First-principles data

The (110) surface plane of Y3ScIn4 intermetallic (P4/mmm) (film thickness 12.9 Å) was studied in GGA-PBEsol, where its vacuum work function equals 3.71 eV.